{"compound": "InGa3Al2As6", "space_group": "P3m1", "system": "+0.5% biaxial strain in the (11-20) plane", "method": "HSE06@PBE", "calculated smallest direct gap [eV]": 0.968}
{"compound": "intermetallic AgPb3", "space_group": "I4/mmm", "system": "+1.5% biaxial strain in the (100) plane, other dimensions held", "method": "PBE", "density of states within about 0.2 eV of the Fermi level [states/eV per atom]": 0.439, "mean Fermi velocity [10⁵ m/s]": 9.401, "energy relative to the unstrained cell [meV/atom]": 3.722, "mean in-plane stress, positive in tension [GPa]": 1.262}
{"compound": "AgLiTa2S6 (silver lithium tantalum sulfide)", "space_group": "Cmmm", "system": "at 1.5 GPa", "method": "r2SCAN", "density of states within about 0.2 eV of the Fermi level [states/eV per atom]": 0.160}
{"compound": "Sn2GeSi", "space_group": "C2/m", "method": "PW91", "volume [Å³ per atom]": 28.7}